DFT results

| formula | space group | case | method | remark | result |
|---|---|---|---|---|---|
| α-elemental gallium | - | - | MS2 | - | average DOS within approximately ±0.4 eV of the Fermi level 0.249 states/eV per atom |
| trigonal Al2Mo4CN | P-3m1, trigonal | Zn substituting for Al, 25% Zn-doped | DFT (PBE) | - | average DOS within approximately ±0.4 eV of the Fermi level 0.705 states/eV per atom |
| PtPdSi2 | Pmn21 | Sb substituting for Si (site 2 of 2), 25% Sb | DFT (r2SCAN) | - | average DOS within approximately ±0.4 eV of the Fermi level 0.315 states/eV per atom |
| rhombohedral MnB2VO6 | R-3, rhombohedral | Sb substituting for vanadium, 1 out of 4 | DFT (r2SCAN) | doubtful | average DOS within approximately ±0.4 eV of the Fermi level 0.184 states/eV per atom; electron spin polarization in an energy window around E_F 100 % |
| FeBr2 | - | Cu substituting for Fe in a sheet, 25% Cu | DFT (PBEsol) | - | average DOS within approximately ±0.4 eV of the Fermi level 0.864 states/eV per atom; electron spin polarization in an energy window around E_F -79.77 %; net spin magnetic moment per cell 13 Bohr magnetons; maximum local spin moment 3.457 Bohr magnetons |
| tetragonal CoMnEuAs2 | I-4m2, tetragonal | Ge substituting for As, 25% Ge-doped | DFT (PBEsol) | doubtful | average DOS within approximately ±0.4 eV of the Fermi level 1.196 states/eV per atom; electron spin polarization in an energy window around E_F 49.04 % |
| pyrite palladium diselenide | - | - | DFT (LDA) | - | average DOS within approximately ±0.4 eV of the Fermi level 0.579 states/eV per atom |
| rhombohedral AlSc | R-3m, rhombohedral | neutral H at an interstitial site, +4.5% biaxial strain in the (111) plane, 32-atom supercell | DFT (LDA) | - | average DOS within approximately ±0.4 eV of the Fermi level 0.645 states/eV per atom |
| Nb4C3Si MAX phase | - | Hf substituting for Nb (3-fold site), 4.17% Hf-doped | DFT (r2SCAN) | - | average DOS within approximately ±0.4 eV of the Fermi level 0.388 states/eV per atom |
| tetragonal Hf2CN | P4/mmm, tetragonal | - | MS2 | doubtful | average DOS within approximately ±0.4 eV of the Fermi level 0.217 states/eV per atom; ΔH_mix relative to HfC (Fm-3m) and HfN (Fm-3m) -58.53 meV per atom |
| tetragonal ordered RuGe0.5Si0.5 | P4/mmm, tetragonal | - | LAK | - | average DOS within approximately ±0.4 eV of the Fermi level 0.168 states/eV per atom |
| trigonal VMoW2S8 | P3m1, trigonal | Sb substituting for S (site 6 of 8), 12.5% Sb-doped | PBE+D3(BJ) | - | average DOS within approximately ±0.4 eV of the Fermi level 0.276 states/eV per atom; electron spin polarization in an energy window around E_F -11.36 %; net spin magnetic moment per cell 0.768 Bohr magnetons; maximum local spin moment 0.709 Bohr magnetons |